Computed values

r2SCAN+rVV10 with HSE06 band edges gives tetragonal CuAl2(110) on a SiO2(101) [P41212] substrate (remark: this method failed a lab check: a barrier's change between two metals on one substrate) an n-type Schottky barrier of 2.63 eV and a p-type Schottky barrier of 4.93 eV.
r2SCAN+rVV10 gives P63/mmc Hf2S(0001) on P3121 Te(10-10) (remark: this method failed a lab check: work of separation) an interface separation energy of 3.37 J/m^2.
r2SCAN+rVV10 gives WS2 on SnSe an interlayer adhesion energy of 20.09 meV/Å², an interlayer separation of 3.336 Å and an interfacial dipole of 0.062 eV.
HSE06 + spin-orbit coupling gives InAs/AlAs0.5Sb0.5 on GaSb(001) an Ec(second layer) - Ec(first layer) of 1.073 eV, an Ev(first layer) - Ev(second layer) of -0.016 eV, a theoretical Eg(first layer) of 0.263 eV and a theoretical Eg(second layer) of 1.320 eV.
r²SCAN predicts that O-terminated diamond(111) with a NiSb2 overlayer has an interfacial energy σ of -1.55 J/m^2.
HSE06 + spin-orbit coupling gives the GaAs0.375Sb0.625–AlAs0.6875Sb0.3125 heterointerface (substrate: InP(001)) an Ec(second layer) - Ec(first layer) of 0.215 eV, an Ev(first layer) - Ev(second layer) of 0.660 eV, a theoretical Eg(first layer) of 0.648 eV and a theoretical Eg(second layer) of 1.523 eV.
r2SCAN+rVV10 predicts that the body-centered cubic Na(110)/tetragonal MgF2(110) interface has a shortest interatomic distance across the interface of 2.43 Å and an interfacial dipole of -0.39 eV.
r2SCAN+rVV10 predicts that the orthorhombic K2Se3(010)/cubic Cu3TaS4(100) interface has a shortest interatomic distance across the interface of 2.27 Å.
r2SCAN+rVV10 with HSE06 band edges predicts that hexagonal Sc5Si3(0001) on a tetragonal K2PtCl4(100) substrate (remark: this method failed a lab check: a barrier's change between two metals on one substrate) has an n-type Schottky barrier of 0.46 eV and a p-type Schottky barrier of 2.61 eV.
r2SCAN+rVV10 with HSE06 band edges predicts that an orthorhombic MgTe2O5(010)/trigonal Pd3P2S8(0001) stack has an Ev(film) - Ev(substrate) of 1.54 eV and an Ec(film) - Ec(substrate) of 2.28 eV.
r2SCAN+rVV10 predicts that the cubic ZrN(100)/cubic ZrOS(110) interface has a shortest interatomic distance across the interface of 2.23 Å and an interfacial dipole of -1.89 eV.
r²SCAN gives ScP on Si(110) an interfacial energy σ of 1.01 J/m^2.
r²SCAN predicts that GaN with a Sr0.6Be0.4O overlayer (remark: a learned potential made the glass) has a density of the dielectric of 3.957 g/cm³ and an optical dielectric constant of the insulator of 3.053.
r2SCAN+rVV10 with HSE06 band edges gives P-31m CaSb2O6(11-20) on I-42d CuBS2(103) an Ev(film) - Ev(substrate) of -3.39 eV and an Ec(film) - Ec(substrate) of -1.33 eV.
r2SCAN+rVV10 gives the trigonal CaMg2As2(0001)/pyrochlore-type La2Zr2O7(110) interface an interface separation energy of 0.86 J/m^2, a shortest interatomic distance across the interface of 1.99 Å and an interfacial dipole of 0.94 eV.
r²SCAN predicts that Ge(111)/NiGe(101) heterointerface with Se atoms occupying Ge sites (0.9 × 10¹⁴ atoms per square centimeter) (remark: the reference site may not be converged; an idealized interface; this method failed its lab check) has an interface segregation energy E_seg with respect to bulk Ge of -2.68 eV and an E(solute at interface) − E(solute in bulk NiGe) of -1.54 eV.